Simulation summary

* tetragonal Ag4Cu5 (I4/mmm): MACE-MPA-0 (machine-learned potential) Voigt–Reuss–Hill shear modulus 34.69 GPa, Hill-averaged Young's modulus 93.64 GPa, elastic tensor component C11 163.8 GPa, elastic tensor component C12 57.84 GPa, elastic tensor component C13 90.23 GPa, elastic tensor component C33 130.8 GPa
* tetragonal InAlMg6Sr (P4mm): MACE-MPA-0 (machine-learned potential) Voigt–Reuss–Hill shear modulus 16.25 GPa, Hill-averaged Young's modulus 42.35 GPa, maximum phonon frequency at Γ (simulation cell) 243.3 cm⁻¹, alloy formation enthalpy from the P4/mmm parent compounds SrMg6Al2 and SrMg6In2 1.217 meV per atom, Poisson's ratio (Voigt–Reuss–Hill average) 0.303, longitudinal wave speed cL in a polycrystal 4.566 km s⁻¹
* irarsite (IrAsS) (P213): DFT-PBEsol Voigt–Reuss–Hill shear modulus 119.1 GPa, Hill-averaged Young's modulus 295.6 GPa, elastic tensor component C11 404.2 GPa, elastic tensor component C12 83.43 GPa, elastic tensor component C44 97.38 GPa, Poisson's ratio (Voigt–Reuss–Hill average) 0.241
* Ba2AuO2F (R-3m): DFT-r2SCAN Voigt–Reuss–Hill shear modulus 11.41 GPa, Hill-averaged Young's modulus 31.64 GPa, elastic tensor component C11 83.36 GPa, elastic tensor component C12 56.94 GPa, elastic tensor component C13 40.98 GPa, elastic tensor component C33 39.02 GPa
* monoclinic Pd2CoFe2Ni2 (Pm): EAM (force field) Voigt–Reuss–Hill shear modulus 52.03 GPa, Hill-averaged Young's modulus 140.5 GPa, maximum phonon frequency at Γ (simulation cell) 284.1 cm⁻¹, alloy formation enthalpy from the R3m parent compounds Ni2Fe2Co3 and Ni2Fe2Pd3 2.941 meV per atom, Poisson's ratio (Voigt–Reuss–Hill average) 0.350, longitudinal wave speed cL in a polycrystal 4.860 km s⁻¹
* PdZrSb2 (P4/nmm): PET-OMAD-S (machine-learned potential) Voigt–Reuss–Hill shear modulus 37.32 GPa, Hill-averaged Young's modulus 100.2 GPa, elastic tensor component C11 144.7 GPa, elastic tensor component C12 97.11 GPa, elastic tensor component C13 85.03 GPa, elastic tensor component C33 132.3 GPa
* monoclinic CdCu2SiSe3Te (Cm): PET-OMat-S (machine-learned potential) Voigt–Reuss–Hill shear modulus 22.43 GPa, Hill-averaged Young's modulus 59.32 GPa, Poisson's ratio (Voigt–Reuss–Hill average) 0.323, longitudinal wave speed cL in a polycrystal 3.989 km s⁻¹, shear sound speed (polycrystalline) 2.042 km s⁻¹, θD from elastic constants 234.8 K
* rhombohedral CaSrCsO6I (R3): SevenNet-0 (machine-learned potential) Voigt–Reuss–Hill shear modulus 26.44 GPa, Hill-averaged Young's modulus 69.73 GPa, elastic tensor component C11 107.5 GPa, elastic tensor component C12 52.24 GPa, elastic tensor component C13 40.40 GPa, elastic tensor component C33 97.89 GPa
* tetragonal PbMgBa (P4/nmm): PET-OMAD-S (machine-learned potential) Voigt–Reuss–Hill shear modulus 15.89 GPa, Hill-averaged Young's modulus 39.60 GPa, elastic tensor component C11 55.53 GPa, elastic tensor component C12 9.15 GPa, elastic tensor component C13 16.01 GPa, elastic tensor component C33 41.19 GPa
* TiP2O6F2 (P-3): rVV10 Voigt–Reuss–Hill shear modulus 25.64 GPa, Hill-averaged Young's modulus 59.73 GPa, elastic tensor component C11 101.7 GPa, elastic tensor component C12 -10.95 GPa, elastic tensor component C13 21.81 GPa
* tetragonal AuMoV2 (P4/nmm): PET-OMat-S (machine-learned potential) Voigt–Reuss–Hill shear modulus 51.00 GPa, Hill-averaged Young's modulus 139.6 GPa, elastic tensor component C11 281.1 GPa, elastic tensor component C12 131.1 GPa, elastic tensor component C13 136.8 GPa, elastic tensor component C33 230.6 GPa
* BiSb3S2Se4 (Pm): PET-OMat-S+D3(BJ) (machine-learned potential) Voigt–Reuss–Hill shear modulus 17.11 GPa, Hill-averaged Young's modulus 44.11 GPa, maximum phonon frequency at Γ (simulation cell) 251.4 cm⁻¹, alloy formation enthalpy from the R3m parent compounds Sb2SSe2 and Bi2SSe2 1.842 meV per atom, Poisson's ratio (Voigt–Reuss–Hill average) 0.289
* trigonal Co3Mn2Ge (P-3m1): PET-OMat-S (machine-learned potential) Voigt–Reuss–Hill shear modulus 92.92 GPa, Hill-averaged Young's modulus 241.6 GPa, elastic tensor component C11 349.9 GPa, elastic tensor component C12 140.0 GPa, elastic tensor component C13 115.0 GPa, elastic tensor component C33 371.7 GPa
* cubic Zn2AgSc (F-43m): PET-OMat-S (machine-learned potential) Voigt–Reuss–Hill shear modulus 23.33 GPa, Hill-averaged Young's modulus 64.01 GPa, elastic tensor component C11 95.40 GPa, elastic tensor component C12 77.26 GPa, elastic tensor component C44 43.01 GPa, Poisson's ratio (Voigt–Reuss–Hill average) 0.372
* trigonal CrTaN (P31m): SevenNet-0 (machine-learned potential) Voigt–Reuss–Hill shear modulus 71.82 GPa, Hill-averaged Young's modulus 198.0 GPa, elastic tensor component C11 365.9 GPa, elastic tensor component C12 239.7 GPa, elastic tensor component C13 221.1 GPa, elastic tensor component C33 354.4 GPa
* tetragonal ordered Mg0.5Zn0.5Si0.5Ge0.5P2 (I-4): DFT-r2SCAN Voigt–Reuss–Hill shear modulus 44.59 GPa, Hill-averaged Young's modulus 113.2 GPa, elastic tensor component C11 124.4 GPa, elastic tensor component C12 57.54 GPa, elastic tensor component C13 63.41 GPa, elastic tensor component C33 117.5 GPa
* monoclinic Sn3Co4Hf8Sb (Cm): PET-OMat-S (machine-learned potential) Voigt–Reuss–Hill shear modulus 39.43 GPa, Hill-averaged Young's modulus 105.9 GPa, maximum phonon frequency at Γ (simulation cell) 240.7 cm⁻¹, alloy formation enthalpy from the P21/m parent compounds Hf2CoSn and Hf2CoSb 3.346 meV per atom, Poisson's ratio (Voigt–Reuss–Hill average) 0.343, longitudinal wave speed cL in a polycrystal 3.814 km s⁻¹
* trigonal SnPb2S2Te (P-3m1): DFT-PBEsol Voigt–Reuss–Hill shear modulus 30.95 GPa, Hill-averaged Young's modulus 77.99 GPa, elastic tensor component C11 93.90 GPa, elastic tensor component C12 27.87 GPa, elastic tensor component C13 42.05 GPa, elastic tensor component C33 75.82 GPa
* Rb4In4Po3Te (Cm): PET-MAD-S 1.6 (machine-learned potential) Voigt–Reuss–Hill shear modulus 10.83 GPa, Hill-averaged Young's modulus 27.28 GPa, maximum phonon frequency at Γ (simulation cell) 162.3 cm⁻¹, alloy formation enthalpy from the Cmcm parent compounds RbInPo and RbInTe -0.640 meV per atom, Poisson's ratio (Voigt–Reuss–Hill average) 0.259, longitudinal wave speed cL in a polycrystal 2.521 km s⁻¹
* KICl2 (P63/mmc): SevenNet-0 (machine-learned potential) (remark: doubtful: it relaxed to a cell whose proportions differ from the given one's by over 8%) Voigt–Reuss–Hill shear modulus 1.24 GPa, Hill-averaged Young's modulus 3.58 GPa, elastic tensor component C11 10.38 GPa, elastic tensor component C12 7.77 GPa, elastic tensor component C13 12.11 GPa, elastic tensor component C33 26.76 GPa
* orthorhombic Ni4PdCo (Cmmm): SevenNet-0 (machine-learned potential) Voigt–Reuss–Hill shear modulus 65.95 GPa, Hill-averaged Young's modulus 180.9 GPa, Poisson's ratio (Voigt–Reuss–Hill average) 0.371, longitudinal wave speed cL in a polycrystal 5.822 km s⁻¹, shear sound speed (polycrystalline) 2.635 km s⁻¹, θD from elastic constants 390.1 K
* monoclinic Mo4CrTa (P2/m): PET-OMat-S (machine-learned potential) Voigt–Reuss–Hill shear modulus 97.92 GPa, Hill-averaged Young's modulus 257.9 GPa, Poisson's ratio (Voigt–Reuss–Hill average) 0.317, longitudinal wave speed cL in a polycrystal 5.758 km s⁻¹, shear sound speed (polycrystalline) 2.983 km s⁻¹, θD from elastic constants 398.6 K
* monoclinic Ag6AuCu3 (C2): EAM (force field) Voigt–Reuss–Hill shear modulus 36.53 GPa, Hill-averaged Young's modulus 99.58 GPa, maximum phonon frequency at Γ (simulation cell) 195.0 cm⁻¹, Poisson's ratio (Voigt–Reuss–Hill average) 0.363, longitudinal wave speed cL in a polycrystal 3.940 km s⁻¹, shear sound speed (polycrystalline) 1.828 km s⁻¹
* TaPt8 (I4/mmm): EAM (force field) Voigt–Reuss–Hill shear modulus 45.79 GPa, Hill-averaged Young's modulus 129.4 GPa, elastic tensor component C11 327.2 GPa, elastic tensor component C12 190.0 GPa, elastic tensor component C13 229.0 GPa, elastic tensor component C33 275.1 GPa
* hexagonal Mn7AsP3 (P-6m2): PET-OMat-S (machine-learned potential) Voigt–Reuss–Hill shear modulus 73.60 GPa, Hill-averaged Young's modulus 187.9 GPa, elastic tensor component C11 249.1 GPa, elastic tensor component C12 93.80 GPa, elastic tensor component C13 101.4 GPa, elastic tensor component C33 182.3 GPa
* tetragonal Au4PtY5 (P4/mmm): MACE-MPA-0 (machine-learned potential) Voigt–Reuss–Hill shear modulus 34.03 GPa, Hill-averaged Young's modulus 90.26 GPa, elastic tensor component C11 131.1 GPa, elastic tensor component C12 62.23 GPa, elastic tensor component C13 64.11 GPa, elastic tensor component C33 135.7 GPa
* ScGa3Al3N7 (R3m): DFT-PBEsol Voigt–Reuss–Hill shear modulus 164.3 GPa, Hill-averaged Young's modulus 401.4 GPa, elastic tensor component C11 504.7 GPa, elastic tensor component C12 129.2 GPa
* monoclinic ordered Ba0.5Sr0.5In2P2 (P2/m): PET-MAD-S 1.6 (machine-learned potential) Voigt–Reuss–Hill shear modulus 32.62 GPa, Hill-averaged Young's modulus 81.09 GPa, maximum phonon frequency at Γ (simulation cell) 302.6 cm⁻¹, alloy formation enthalpy from the R-3m parent compounds SrIn2P2 and BaIn2P2 4.635 meV per atom, Poisson's ratio (Voigt–Reuss–Hill average) 0.243, longitudinal wave speed cL in a polycrystal 4.421 km s⁻¹
* tetragonal In2AsBi (I-42d): SevenNet-l3i5 (machine-learned potential) Voigt–Reuss–Hill shear modulus 13.81 GPa, Hill-averaged Young's modulus 37.71 GPa, elastic tensor component C11 61.33 GPa, elastic tensor component C12 42.05 GPa, elastic tensor component C13 38.90 GPa, elastic tensor component C33 56.88 GPa
* orthorhombic Cs3H2F (Immm): PET-MAD-S 1.6+D3(BJ) (machine-learned potential) Voigt–Reuss–Hill shear modulus 8.14 GPa, Hill-averaged Young's modulus 20.30 GPa, Poisson's ratio (Voigt–Reuss–Hill average) 0.246, longitudinal wave speed cL in a polycrystal 2.472 km s⁻¹, shear sound speed (polycrystalline) 1.434 km s⁻¹, θD from elastic constants 153.6 K
* hexagonal GaPtSr (P-6m2): PET-OMAD-S (machine-learned potential) Voigt–Reuss–Hill shear modulus 20.04 GPa, Hill-averaged Young's modulus 54.51 GPa, elastic tensor component C11 119.2 GPa, elastic tensor component C12 91.30 GPa, elastic tensor component C13 35.57 GPa, elastic tensor component C33 71.20 GPa
* orthorhombic Rh3Mn2Ge (Cmmm): PET-OMat-S (machine-learned potential) Voigt–Reuss–Hill shear modulus 67.96 GPa, Hill-averaged Young's modulus 179.5 GPa, Poisson's ratio (Voigt–Reuss–Hill average) 0.321, longitudinal wave speed cL in a polycrystal 5.177 km s⁻¹, shear sound speed (polycrystalline) 2.661 km s⁻¹, θD from elastic constants 366.7 K